formula  space group  case  functional  remark  surface energy [J/m²]
La₆In₂Al  P-62m  (10-10) surface, 21.9 Å thick film  r²SCAN  -  0.9
RuFeP₄  P2/m  (110) surface, 4.9 Å thick film  r²SCAN+rVV10  -  1.2
Sc₃Zr  P4/mmm  (110) surface, 11.3 Å thick film  HSE06  doubtful: it includes the strain energy of another functional's geometry  1.2
BaCu₂Se₂  P-3m1  (11-20) surface, 6.3 Å thick film  PBEsol+D3  doubtful: it includes the strain energy of another functional's geometry  0.5
Ti₃ZnN  P6₃/mmc  (10-10) surface, 9.8 Å thick film  PET-OMAD-S (machine-learned potential)  -  1.7
Mn2TiS4  C2/m  (010) surface, 6.6 Å film  PBEsol  -  0.8
CdHg2SeTe2  Imm2  (100) surface, 9.0 Å film  PBEsol  -  0.2
Fr2WBr6  Fm-3m  (111) surface, 6.2 Å film  r²SCAN+rVV10  -  0.2